Formula  Space group  Case  Method  Remark  Net magnetic moment [μB/atom]
Cr2Mn3Al(110) surface  P4/mmm  5.9 Å thick  r2SCAN meta-GGA  doubtful  0.6
Co3Pt2Al  P4/mmm  -  r2SCAN+rVV10  -  1.0
Co8Si  I4/mmm  -  r2SCAN+rVV10  -  1.5
MnFe3Ni  I4mm  (110) surface, 5.9 Å film  r2SCAN meta-GGA  -  2.7
Hf2FeCo4Ni2  C2  -  DFT (PBEsol)  -  0.6
Na2BaFeV2O8  P-3m1  -  r2SCAN meta-GGA  -  0.3
CoPtCu4  P-3m1  -  DFT (PBEsol)  -  0.2
CrMn3Te8  R-3m  freestanding sheet, 2-layer slab  HSE03  -  1.0